Computed values

Q: What does WC give for the (001) surface of SbVO4 (P21/c) (7.7 Å film) (remark: not the ground state)?
A: The work function Φ is 4.9 eV.

Q: What does rVV10 give for the (101) UBi$_{2}$ surface (P4/nmm, No. 129) (7.9 Å film) (remark: not the ground state; doubtful)?
A: The work function Φ is 4.6 eV.